First-principles data

1. tetragonal SrNbO3: HSE06 calculated energy band gap 0.00 eV
2. Ag2 Ra1 Se4 Si1 (I222): HSE06 ΔE_f -0.91 eV atom⁻¹